Computed values

Crystal; Space group; System; Functional; Result
CrYO4F; C2/m; N_O defect (site 1 of 3), 1/16 substitution; DFT (PBEsol); "total spin magnetic moment of the cell 1 μB; largest atomic spin magnetic moment 0.461 μB"
NiRu2Mo; -; (100) surface slab, ~8 Å thick ({11-20} of the parent hexagonal lattice), outermost Ni replaced by Pt; DFT (r2SCAN); density of states within about 0.2 eV of the Fermi energy 1.018 states/eV per atom
SrRhAuGa2; Cmme; -; DFT (r2SCAN); "lattice parameter a 6.210 Å; lattice constant b 6.221 Å; cell length c 10.43 Å"
Rh2V3Ta3; R32; (10-10) face, thickness t = 8.0 Å; DFT (r2SCAN); "average nearest-neighbor distance 2.528 Å; slab thickness between the outermost nuclei 6.702 Å; shortest nearest-neighbor distance 2.472 Å"
Co2Ir; C2/m; (001) face, thickness t = 11.6 Å; DFT (r2SCAN); computed energy band gap 0.00 eV
AgAu2; I4/mmm; V_Ag⁰ defect, supercell size: 27 atoms; DFT (PBEsol); density of states within about 0.4 eV of the Fermi energy 0.249 states/eV per atom
HgPb2S2I2; C2/m; -; PET-MAD-S 1.6+D3(BJ) (machine-learned potential); frequency of the lowest Γ-point optical mode (negative values denote imaginary frequencies) 29.17 cm^-1
SnPd5Te2; I4/mmm; -; r2SCAN+D3(BJ)-ATM+SOC; E_form -0.45 eV atom⁻¹